Al1 Ba2 Ga1 Te5 in No. 36; r²SCAN+rVV10; conduction-band effective mass along a 0.14 m_0; m_e*[001] 0.57 m_0; electron effective mass along [010] 3.0 m_0
C11H14N2O3 in P1; r²SCAN+rVV10; m_e* at 7° from [11̄0] 8.8 m_0; m_e* at 14° from [111] 12 m_0; m_e* at 2° from [111̄] 25 m_0
Ca4 Cl2 Se3 in No. 12; r²SCAN+rVV10; electron effective mass along [010] 0.32 m_0; effective electron mass at 7° to the a direction 0.60 m_0; electron effective mass m_e* at 7° from the (001) normal 4.5 m_0
In2 Po1 Se2 in No. 109; r²SCAN+rVV10; ab-plane effective electron mass 0.17 m_0; m_e*[001] 0.18 m_0
C₁₃H₁₀N₂O₃ in No. 2; r²SCAN+rVV10; effective mass of electrons at an angle of 12° to the crystallographic b axis 2.4 m_0; electron effective mass m* along a direction tilted 11° from the reciprocal axis a* 2.7 m_0; effective mass m_n* for electrons 3° away from the c axis 10 m_0
silver niobate in No. 161; r2SCAN; ab-plane effective electron mass 1.6 m_0; m_e*[001] 0.97 m_0
Ba2 Cr2 F11 Y1 in No. 145; r²SCAN+U; m_e*[001] 9.1 m_0
Hf1 O6 Pt2 in No. 162; r2SCAN; ab-plane effective electron mass 1.3 m_0; m_e*[001] 0.72 m_0